{"formula": "isolated Li⁰–Te⁰ atom pair", "case": "lowest electronic state found", "xc": "scalar-relativistic r²SCAN", "highest occupied orbital energy (0.1 Å apart) [eV]": -2.22, "highest occupied orbital energy (0.125 Å apart) [eV]": -2.23, "highest occupied orbital energy (0.15 Å apart) [eV]": -2.01, "highest occupied orbital energy (0.2 Å apart) [eV]": -4.03, "highest occupied orbital energy (0.25 Å apart) [eV]": -5.21, "highest occupied orbital energy (0.3 Å apart) [eV]": -4.74}